Simulation summary

[HSE06 on r2SCAN geometries] low-density amorphous InGaZnO₄ (4.75 g/cm³), Ga atom (with a share of the trapped electrons; neighbours O at 1.82, 1.85 and 1.88 Å; nearest metal In at 2.65 Å; 1.9 Å from the defect) at an O vacancy holding one H (charge -1; as H on metal; the missing O was bonded to 2 In and 1 Ga; nearest metals Ga at 1.9 Å, In at 2.0 Å, In at 2.2 Å, Zn at 3.3 Å and Zn at 3.4 Å) (remark: such values missed their lab check; a learned potential made the glass; the structure isn't a minimum in HSE06; metals trap two of the electrons, and in HSE06 such forms are almost never as stable as charge +1): ⁷¹Ga C_Q = 11.7 MHz, EFG tensor asymmetry = 0.65
[r²SCAN] alpha-quartz SiO2 (P3221), C on Si's site next to interstitial H, charge -1, C1 symmetry, local vibrational mode: the 4th highest of 6, in a phonon gap (remark: its lab check passed, but had no case like this): harmonic vibrational frequency shift on substituting ¹³C for the defect's ¹²C = -10.8 cm^-1